Computed values

* SrPt₃Se₄(210) (Pm3̄n): r2SCAN+rVV10 surface energy 0.90 J/m²